substitutional Ag on one Si site 5.1 Å below the Si-terminated PtSi(011) surface, axis convention b < a < c by rev-vdW-DF2 -> Ag z-coordinate relative to the top atoms of the clean slab (positive towards vacuum) -5.11 Å, off-site relaxation distance of silver 0.08 Å, distance between Ag and the closest Pt atom 2.65 Å, distance between Ag and the closest Si atom 2.85 Å, atoms-in-molecules (AIM) charge of silver 0.05 e, largest host-lattice atomic displacement u_max 0.24 Å